DFT results

Calculations on monoclinic In3GaAl2As2Sb4 (space group C2, No. 5) with r2SCAN yield a mean distance from In to its 6 nearest neighbours of 3.023 Å and a mean distance from Ga to its 6 nearest neighbours of 2.911 Å.